- MgRh2Zn2Ga2 in R-3m: r2SCAN E<sub>f</sub> -0.47 eV atom⁻¹
- NiPt(CN)6 in Fm-3m: r2SCAN E<sub>f</sub> 0.32 eV atom⁻¹